| compound | system | functional | remark | bond dissociation energy at 0 K [eV] |
|---|---|---|---|---|
| loss of isopropyl from gas-phase Sc(iPr)Cl2 to give ScCl2 | - | B2GP-PLYP-D3(BJ)//ωB97X-D3(BJ) | not checked against measurements | 2.84 |
| Co(CO)2(NO)(OH2)(g) dissociating to Co(CO)2(OH2)(g) and NO(g) | - | CCSD(T)//ωB97X-D3(BJ) | not checked against measurements; some of this molecule's thresholds have a large triples correction; spin-contaminated | 2.12 |
| gas-phase dissociation SbH2(NHtBu) → SbH2 + NHtBu | - | PBE0-D3(BJ)//ωB97X-D3(BJ) | not checked against measurements | 2.25 |
| the gas-phase dissociation RhCp(OH2) → RhCp + H2O | - | CCSD(T)//ωB97X-D3(BJ) | not checked against measurements | 0.64 |
| the gas-phase dissociation BCl2(hmds) → BCl(hmds) + Cl | hmds: bis(trimethylsilyl)amido | ωB97M-V//ωB97X-D3(BJ) | not checked against measurements | 5.06 |
| the gas-phase dissociation Zr(OMe)4(SMe2) → Zr(OMe)3(SMe2) + OCH3 | - | PBE0-D3(BJ)//ωB97X-D3(BJ) | not checked against measurements | 4.60 |
| Ge–allyl bond cleavage in gaseous Ge(allyl)Cl3 to form GeCl3 and allyl | - | CCSD(T)//ωB97X-D3(BJ) | not checked against measurements | 2.81 |
| the gas-phase dissociation GaCl2(NiPr2) → GaCl(NiPr2) + Cl | - | ωB97M-V//ωB97X-D3(BJ) | not checked against measurements | 4.37 |
| the gas-phase dissociation Zr(OMe)4(SMe2) → Zr(OMe)4 + Me2S | - | B2GP-PLYP-D3(BJ)//ωB97X-D3(BJ) | not checked against measurements | 0.45 |
| gas-phase dissociation Sc(allyl)3 → Sc(allyl)2 + allyl | - | ωB97M-V//ωB97X-D3(BJ) | not checked against measurements | 2.98 |
| the gas-phase dissociation Pt(CO)2(NCMe) → Pt(CO)(NCMe) + CO | NCMe: acetonitrile | r2SCAN-D4//ωB97X-D3(BJ) | not checked against measurements | 1.01 |
| Cr(C2H4)(CO)4(g) dissociating to Cr(CO)4(g) and C2H4(g) | - | PBE0-D3(BJ)//ωB97X-D3(BJ) | not checked against measurements | 1.48 |
| the gas-phase dissociation Co(CO)2(NO)(PMe3) → Co(CO)(NO)(PMe3) + CO | - | ωB97M-V//ωB97X-D3(BJ) | not checked against measurements; far from the other functionals; spin-contaminated | 1.26 |
| gas-phase dissociation SbMe2(NiPr2) → SbMe(NiPr2) + CH3 | - | r2SCAN-D4//ωB97X-D3(BJ) | not checked against measurements | 2.20 |
| the gas-phase dissociation Cr(C2H4)(CO)5 → Cr(C2H4)(CO)4 + CO | - | r2SCAN-D4//ωB97X-D3(BJ) | not checked against measurements | 1.59 |
| gas-phase dissociation WCl5(OtBu) → WCl4(OtBu) + Cl | - | B2GP-PLYP-D3(BJ)//ωB97X-D3(BJ) | not checked against measurements | 2.51 |